DFT results

Substitutional zirconium on the tantalum site (Zr_Ta) in TaNbCo4 (space group No. 164) (25% Zr-doped) was studied in GGA-PBE, where its a-axis lattice constant equals 4.784 angstrom, its unit-cell edge length c equals 7.763 angstrom, its average bond length at the dopant site (16 nearest neighbors) equals 2.850 angstrom and its change in average atomic volume equals 1.148 %.
Substitutional indium on the gallium site (In_Ga) in GaAl5As6 (space group No. 156) (1 out of 4) was studied in GGA-PBEsol, where its a-axis lattice constant equals 4.023 angstrom, its unit-cell edge length c equals 19.83 angstrom, its average bond length at the dopant site (4 nearest neighbors) equals 2.583 angstrom and its change in average atomic volume equals 0.827 %.